Calculated properties

clean anatase TiO₂(101), Si atom (in H2ISi; bonded to 2 H and I, and to O of the surface) of reacted SiH2I2 (split into H2ISi (on O and Ti) and I (on Ti)), surface coverage 0.86 nm⁻² by PBEsol ΔSCF on r2SCAN+rVV10 geometries (remark: not checked against measurements; other products may be lower) -> core-level Si 2p3/2 binding-energy shift (relative to Si bonded to 2 H and 2 I in gaseous SiH2I2) -1.06 eV